Calculated properties

Sr_{Al} in w-aluminum nitride (charge 0, spin 1/2, about Cs symmetry, nucleus: N with 4 Al at 1.85 to 1.90 Å, 2.73 Å from the atom with the most spin, mean of 2 alike) was studied in DD-PBE0 on HSE06 geometries, where its isotropic hyperfine parameter A_iso of ¹⁴N equals 4.05 MHz, its nitrogen-14 anisotropic hyperfine parameter (A∥ − a)/2 equals 3.11 MHz, its ¹⁴N nuclear quadrupole coupling constant equals -0.14 MHz and its local spin population from Voronoi analysis equals 0.053 electrons.